Q: What does r2SCAN+rVV10 give for the reaction H2S(g) → SH* + H* (dissociative adsorption; SH goes to the Al atom and H to the As atom) at two bonded surface atoms (bare Al and bare As) on adsorbate-free AlAs(110) (calculated in a cell of 1.36 square nanometers)?
A: The newly formed S–Al bond distance in the final state is 2.21 angstrom and the newly formed H–As bond distance in the final state is 1.51 angstrom.